{"compound": "bare TiN(100) slab", "system": "ZrCl4 adsorbed on a full inhibitor layer of aniline (bound by aniline → C6H6N* + ½ H2; 4.5 per nm²), less one molecule per cell,, cell footprint 1.78 nm²", "method": "rev-vdW-DF2//r2SCAN+rVV10", "remark": "not checked against measurements; its electronic state is in doubt", "ΔE_ads for the molecularly adsorbed state (negative = stable) [eV]": -1.24}
{"compound": "a-HfO2 (6.7 OH/nm²)", "system": "reaction O-H* + InMe3 → O-InMe2* + CH4 (InMe3 = trimethylindium) at a full inhibitor layer of (dimethylamino)trimethylsilane (bound by SiMe3(NMe2) + H* → SiC3H9* + C2H7N; 2.5 per nm²), at a gas pressure of 10 Pa, in a 1.19 nm² simulation cell", "method": "transition-state theory on HSE06-D3(BJ)//r2SCAN+rVV10", "remark": "not checked against measurements; one patch of a glass that a learned potential made; with estimated vibrations", "Arrhenius activation energy at 250 °C, relative to the adsorbed state [eV]": 0.60, "lg(k/s⁻¹) for the reaction starting from the adsorbed state, 250 °C": 7.3, "log k_b (base 10, backward reaction, s⁻¹) at 250 °C": 2.1, "log10 of the reaction probability at 250 °C": -5.9}
{"compound": "a-SiO2 (4.1 OH/nm²)", "system": "reaction O-[C3H9Si]* + Ir(MeCp)(chd) → O-Ir(chd)* + [C3H9Si]MeCp (Ir(MeCp)(chd) = (1,3-cyclohexadiene)(methylcyclopentadienyl)iridium) at a full inhibitor layer of (dimethylamino)trimethylsilane (bound by SiMe3(NMe2) + H* → SiC3H9* + C2H7N; 2.8 per nm²), less one molecule per cell,, cell footprint 1.45 nm²", "method": "HSE06-D3(BJ)//r2SCAN+rVV10", "remark": "not checked against measurements; from a constrained structure, not a true saddle; one patch of a glass that a learned potential made; the slab has a lower form", "E_TS relative to the separated reactants [eV]": 2.87, "transition-state energy relative to the adsorbed state [eV]": 3.66}
{"compound": "clean (0001) facet of Ru", "system": "reaction Ru(tmm)(CO)3 → C7H5O3Ru* + H* (by C-H scission; Ru(tmm)(CO)3 = tricarbonyl(trimethylenemethane)ruthenium) at a full inhibitor layer of FC6H4NH2 (bound by FC6H4NH2 → C6H5NF* + ½ H2; 2.5 per nm²), less one molecule per cell,, cell footprint 1.57 nm²", "method": "optB88-vdW//r2SCAN+rVV10", "remark": "not checked against measurements", "ΔE, separated reactants → adsorbed products [eV]": -1.64}
{"compound": "O-precovered W(110) (θ = 0.5 ML, threefold hollows, 2×1 structure)", "system": "reaction MoCl5 → MoCl4* + Cl* at a full inhibitor layer of butanethiol (bound by BuSH → C4H9S* + ½ H2; 5.3 per nm²), cell footprint 1.70 nm²", "method": "r2SCAN+rVV10", "remark": "not checked against measurements; a product has no bond to the surface, and might desorb; includes a rearrangement of the surface; the inhibitors move aside, over an unknown barrier", "ΔE, separated reactants → adsorbed products [eV]": -0.84}
{"compound": "clean (111) facet of Cu", "system": "bis(cyclopentadienyl)dimethylhafnium adsorbed on a full inhibitor layer of acetylacetone (enol) (bound by Hacac → C5H7O2* + ½ H2; 2.7 per nm²), less one molecule per cell,, cell footprint 1.48 nm²", "method": "rev-vdW-DF2//r2SCAN+rVV10", "remark": "not checked against measurements", "ΔE_ads for the molecularly adsorbed state (negative = stable) [eV]": -0.82}
{"compound": "a-Si3N4 with 4.3 NH2/nm² and 4.3 NH/nm²", "system": "reaction [C9H21NO3Si]H* + Ru(EtCp)2 → [C9H21NO3Si]Ru(EtCp)* + EtCpH (Ru(EtCp)2 = bis(ethylcyclopentadienyl)ruthenium) at a full inhibitor layer of (3-aminopropyl)triethoxysilane (bound by APTES → SiC9H22NO3* + H*; 1.7 per nm²), at a gas pressure of 10 Pa, in a 1.16 nm² simulation cell", "method": "transition-state theory on HSE06-D3(BJ)//r2SCAN+rVV10", "remark": "not checked against measurements; a spectator ligand has slipped on or left its metal; an unconfirmed saddle; its edge-sharing tetrahedra may be unusually reactive; one patch of a glass that a learned potential made; the reference layer relaxed to a lower form; the slab has a lower form; with estimated vibrations", "lg(k/s⁻¹) for the reaction starting from the adsorbed state, 250 °C": -23.8}